First-principles data

Mg on Ga's site with added H near the interface of amorphous SiO2 on amorphous InGaZnO4, 2.7 Å into the amorphous InGaZnO4 from interface 1
functional: hybrid DFT (HSE06)
remark: one site in one model; the glass itself may hold the carrier; involves a charge at which the stack's own anions bond to each other; this method missed its lab check
Fermi level above the amorphous InGaZnO<sub>4</sub> VBM at which charge states +2 and 0 have equal formation energy: 0.79 eV

V_O with added N near the a-Al<sub>2</sub>O<sub>3</sub>/a-InGaZnO<sub>4</sub> interface, 6.6 Å into the amorphous InGaZnO4 from interface 2
functional: TASK
remark: one site in one model; a metastable level in HSE06; the defect moves or rebonds away from this site; includes a wider rearrangement of the stack; an unsure charge correction; its depth differs with its charge; the same calculation in HSE06 missed its lab check
Fermi level above the amorphous InGaZnO<sub>4</sub> VBM at which charge states +3 and +2 have equal formation energy: 1.42 eV